ZrSn3S8 (P3m1) by PET-MAD-S 1.6+D3(BJ) (machine-learned potential) => formation enthalpy -0.92 eV/atom
Sc2BiS (R-3m) by r2SCAN+SOC => formation enthalpy -1.41 eV/atom
Pd5Au4Ag2 (P-1) by SevenNet-l3i5 (machine-learned potential) => formation enthalpy -0.10 eV/atom
melilite-type Sr2CdGe2OS6 by r²SCAN => formation enthalpy -1.44 eV/atom